Compound & Space group & Method & net spin moment [Bohr magnetons per atom] \\
\hline
Cs2PdTe2 & Immm & r2SCAN meta-GGA & 0.0 \\
monoclinic lithium oxalate & P2$_1$/c, No. 14 & r2SCAN meta-GGA & 0.0 \\
ZrNBr & Pmmn & DFT (PBE) & 0.0 \\
tetragonal U-Ru-Sn compound U$_2$Ru$_2$Sn & P4/mbm, No. 127 & r2SCAN meta-GGA & 0.7 \\